Crystal	Case	Functional	Remark	Stable charge with the Fermi level at the VBM of amorphous In3GaZn2O8 [e]	Stable charge with the Fermi level at the CBM of amorphous In3GaZn2O8 [e]
Al on In's site near the interface of amorphous Al2O3 on amorphous In3GaZn2O8	0.1 Å into the amorphous Al2O3 from interface 1	HISS	one site in one model; shallow levels aren't counted	2	0.00